DFT results

Task: estimate the DFT-r2SCAN result for CaCuAsO4 in Imma.
Answer: K/G 2.31, longitudinal sound velocity vL 5.57 km/s, shear-wave speed cs 2.92 km/s, average sound velocity 3.26 km/s, T_Debye 416 K and minimum lattice contribution to the thermal conductivity 1.2 W/(m·K)

Q: What does DFT-r2SCAN give for tetragonal LaRh2P2 in No. 139 (remark: metallic, and in good metals electrons carry most of the heat)?
A: The K/G is 2.21, the longitudinal sound velocity vL is 5.71 km/s, the shear-wave speed cs is 3.03 km/s, the average sound velocity is 3.39 km/s, the T_Debye is 392 K and the minimum lattice contribution to the thermal conductivity is 0.99 W/(m·K).

Task: estimate the DFT-r2SCAN result for orthorhombic Sc4InSnN in No. 63 (remark: metallic, and in good metals electrons carry most of the heat).
Answer: K/G 1.78, longitudinal sound velocity vL 5.53 km/s, shear-wave speed cs 3.14 km/s, average sound velocity 3.49 km/s, T_Debye 379 K and minimum lattice contribution to the thermal conductivity 0.88 W/(m·K)

Q: What does r2SCAN+rVV10 give for Cs2NaInBi2 in Ibam?
A: The K/G is 2.21, the longitudinal sound velocity vL is 2.18 km/s, the shear-wave speed cs is 1.16 km/s, the average sound velocity is 1.29 km/s, the T_Debye is 112 K and the minimum lattice contribution to the thermal conductivity is 0.21 W/(m·K).

Task: estimate the DFT-r2SCAN result for tetragonal YCoSn3 in No. 107 (remark: metallic, and in good metals electrons carry most of the heat).
Answer: K/G 4.56, longitudinal sound velocity vL 3.68 km/s, shear-wave speed cs 1.51 km/s, average sound velocity 1.71 km/s, T_Debye 180 K and minimum lattice contribution to the thermal conductivity 0.46 W/(m·K)

Q: What does DFT-r2SCAN give for orthorhombic La5YAg6 in No. 65 (remark: metallic, and in good metals electrons carry most of the heat)?
A: The K/G is 3.07, the longitudinal sound velocity vL is 3.34 km/s, the shear-wave speed cs is 1.59 km/s, the average sound velocity is 1.79 km/s, the T_Debye is 177 K and the minimum lattice contribution to the thermal conductivity is 0.40 W/(m·K).

Task: estimate the DFT-r2SCAN result for tetragonal Y2Rh5SnSi2 in No. 127 (remark: metallic, and in good metals electrons carry most of the heat).
Answer: K/G 2.45, longitudinal sound velocity vL 5.36 km/s, shear-wave speed cs 2.76 km/s, average sound velocity 3.09 km/s, T_Debye 360 K and minimum lattice contribution to the thermal conductivity 0.93 W/(m·K)

Q: What does r2SCAN+rVV10 give for monoclinic Ga2Te2Se in No. 9?
A: The K/G is 1.67, the longitudinal sound velocity vL is 3.19 km/s, the shear-wave speed cs is 1.84 km/s, the average sound velocity is 2.04 km/s, the T_Debye is 197 K and the minimum lattice contribution to the thermal conductivity is 0.40 W/(m·K).

Task: estimate the DFT-r2SCAN result for monoclinic MnAl2 in No. 15 (remark: metallic, and in good metals electrons carry most of the heat).
Answer: K/G 1.33, longitudinal sound velocity vL 6.72 km/s, shear-wave speed cs 4.11 km/s, average sound velocity 4.54 km/s, T_Debye 559 K and minimum lattice contribution to the thermal conductivity 1.4 W/(m·K)

Q: What does DFT-r2SCAN give for cubic Mn2NbGa in No. 225 (remark: metallic, and in good metals electrons carry most of the heat)?
A: The K/G is 2.00, the longitudinal sound velocity vL is 5.01 km/s, the shear-wave speed cs is 2.74 km/s, the average sound velocity is 3.06 km/s, the T_Debye is 369 K and the minimum lattice contribution to the thermal conductivity is 0.96 W/(m·K).

Task: estimate the DFT-r2SCAN result for cubic V6CoGe in No. 200 (remark: metallic, and in good metals electrons carry most of the heat).
Answer: K/G 2.05, longitudinal sound velocity vL 6.78 km/s, shear-wave speed cs 3.68 km/s, average sound velocity 4.11 km/s, T_Debye 522 K and minimum lattice contribution to the thermal conductivity 1.4 W/(m·K)

Q: What does DFT-r2SCAN give for La3RuPt2Sn3 in P-62m (remark: metallic, and in good metals electrons carry most of the heat)?
A: The K/G is 2.44, the longitudinal sound velocity vL is 3.98 km/s, the shear-wave speed cs is 2.05 km/s, the average sound velocity is 2.29 km/s, the T_Debye is 238 K and the minimum lattice contribution to the thermal conductivity is 0.55 W/(m·K).